[GGA-PBEsol] L12 Fe3Ga [Pm-3m, cubic]: spin-resolved e-ph coupling parameter λ (minority spin) = 0.25, spin-resolved λtr for the minority channel = 0.28
[PBEsol + SOC] Au2 Sc1 [I4/mmm, tetragonal]: electron–phonon coupling constant λ = 0.18, relative contribution of the three lowest phonon branches to λ = 47 %, superconducting Tc = 0.00 K, anisotropic superconducting transition temperature = 0.00 K, Sommerfeld constant γ including the electron-phonon factor (1 + λ) = 2.9 mJ/(K² mol of formula units), DOS at EF summed over both spin channels = 0.35 per eV per atom